Simulation summary

Formula	Symmetry	Method	Cross-section at the first peak of the Li K edge by the Bethe-Salpeter equation [Mb]
B1 Cl1 H4 Li2	I4_1/a	the Bethe-Salpeter equation for an X-ray absorption spectrum (on r2SCAN's bands)	20.3